DFT results

HSE run on BaPtCuZn in R3m (remark: doubtful) finished: average electron speed at the Fermi level = 5.689 10⁵ m/s
HSE run on Ca3Zn in Pm-3m (remark: doubtful) finished: average electron speed at the Fermi level = 3.809 10⁵ m/s